Computed values

YNi4P2 (R-3m) / r2SCAN / n(Y 4d) per atom summed over filled states: 2.3 / mean energy of the filled yttrium 4d states measured from the Fermi level: -3.01 eV / n(Ni 3d) per atom summed over filled states: 8.9 / mean energy of the filled nickel 3d states measured from the Fermi level: -2.16 eV / n(P 3p) per atom summed over filled states: 3.9 / mean energy of the filled phosphorus 3p states measured from the Fermi level: -5.03 eV
Cs3CuTeS9 (Cmce) / r2SCAN+rVV10 / n(Te 5p) per atom summed over filled states: 3.3 / n(S 3p) per atom summed over filled states: 4.5 / DOS-weighted average of E − E_VBM over occupied S 3p states: -3.40 eV